First-principles data

- Ti5C2N3 (Immm), +1.5% biaxial strain in the (001) plane: DFT (PBEsol) computed band gap 0.00 eV
- Ni$_8$As$_2$P (C2/m), (001) in-plane biaxial strain of +0.8%: HISS computed band gap 0.00 eV
- YSc6InN8 (C2/m), +3% biaxial strain in the (001) plane: DFT-LDA computed band gap 0.33 eV
- Hf$_2$Ti$_4$NiSb (Pm), (100) in-plane biaxial strain of +1.6%: HSE06 hybrid DFT computed band gap 0.00 eV
- PbSrPBr (R3m), +1.5% uniaxial strain along [1-100]: rVV10 computed band gap 1.33 eV
- LaTaN2O (Fmmm), +3% uniaxial strain along [100]: MGGAC computed band gap 0.98 eV [measured: unstrained LaTaN2O (phase not stated): optical gap = 2.0 eV (powder, diffuse reflectance onset)]
- C$_{16}$H$_{12}$N$_8$Te$_2$ (P$\bar{1}$): PBE0+SOC computed band gap 3.39 eV
- YLuAl2O6 (P-3m1), +2% uniaxial strain along [1-100]: revTPSS computed band gap 3.52 eV
- NiPtO$_4$ (P$\bar{3}$m1), uniaxial [0001] strain of -2%: optB88-vdW computed band gap 0.25 eV
- In$_3$Al$_3$P$_2$As$_4$ (P3m1), (0001) in-plane biaxial strain of +0.75%: HSE06 hybrid DFT computed band gap 1.35 eV
- C$_{48}$H$_{20}$Cl$_4$ (P$\bar{1}$), pressure: 4 GPa: HSE06+D3(BJ) computed band gap 2.31 eV
- Hf6Si2BC (C2/m): DFT (PBEsol) computed band gap 0.00 eV